DFT results

* Be4CdTe5 (space group No. 119): DFT (PBEsol) K0 56 GPa
* Cs2MgCrH6 (space group No. 164): DFT (PBEsol) K0 19 GPa
* Ca2Y4AlGaO2 (space group I4/mmm): hybrid DFT (HSE06) K0 78 GPa
* Fe2Ni12AlGa (space group No. 139): MACE-MPA-0 (machine-learned potential) K0 191 GPa
* LaY2AlO6 (space group No. 146): DFT (PBEsol) K0 150 GPa
* Cu4Hg2Si2Te5S3 (space group No. 1): PET-MAD-S 1.6+D3(BJ) (machine-learned potential) K0 54 GPa
* AuCu4 (space group No. 87): DFT (PBEsol) K0 170 GPa
* TaCo2In (space group No. 225): DFT (PBEsol) K0 204 GPa
* Mg2TaN3 (space group No. 12): DFT (PBEsol) K0 194 GPa
* VRu2Zn (space group No. 123): DFT (PBEsol) K0 242 GPa
* Pb3CdS2Te2 (space group No. 6): PET-OMAD-S (machine-learned potential) K0 46 GPa
* VMnCoPt (space group No. 2): DFT (PBEsol) (remark: doubtful) K0 239 GPa